Calculated properties

Nb₂Ta₂C₃As₂ (R-3m, No. 166) was studied in r²SCAN, where its magnetic moment per atom equals 0.00 μB per atom.
Within r2SCAN+D4, Ge₃I₄Br₂ (P2₁/c, No. 14) is found to have an elongation of the equilibrium crystal shape of 1.08, a flatness of the Wulff polyhedron of 1.87, a dominant facet family's share of the equilibrium crystal shape (ECS) area of 42 % and a Wulff shape sphericity Ψ of 0.86.
Within r²SCAN, IrCa₂Si₃ (P6/mmm, No. 191) is found to have a cell volume per atom of 20.6 Å^3/atom.
WMn4Sb4 (I4/m) was studied in r²SCAN, where its modulus of elasticity in shear equals 20 GPa and its modulus of elasticity in tension equals 53 GPa.
Within r2SCAN+rVV10, KNaNd4Co4Si4 (P4mm) is found to have a cell volume per atom of 23.6 Å^3/atom.
Within r²SCAN, the (10-10) surface of Ti2GeC MAX phase (P63/mmc) is found to have a vacuum work function of 4.05 eV.
Within r2SCAN+rVV10, RbSiF₅ (P2₁/c, No. 14) is found to have a modulus of elasticity in shear of 16 GPa and a modulus of elasticity in tension of 40 GPa.
Cs2SiP2 (Ibam) was studied in r²SCAN, where its magnetic moment per atom equals 0.00 μB per atom.